First-principles data

ScTiAu2 (P4/mmm)
functional: HSE06
remark: doubtful: it includes the strain energy of another functional's geometry
formation enthalpy: -0.62 eV atom⁻¹

K3P (No. 194), +1.2% (0001) biaxial strain
functional: PBEsol
lowest ω_opt(Γ) (< 0 if imaginary): 57.91 cm-1